DFT results

formula & case & functional & remark & direct multiphonon capture cross-section at 450 K (hole capture at charge +1) [cm²] & direct multiphonon capture coefficient at 300 K (hole capture at charge +1) [cm³/s] \\
\hline
alpha-Al$_2$O$_3$ & Pt interstitial (Pt$_{\mathrm{i}}$), overall spin moment 0 μB when the defect charge is +2, 1 μB when it is +1 & HSE06 + one-dimensional multiphonon theory & other routes probably dominate; such values missed their lab check badly, and real capture can be far faster & 1.9e-23 & 8.5e-18 \\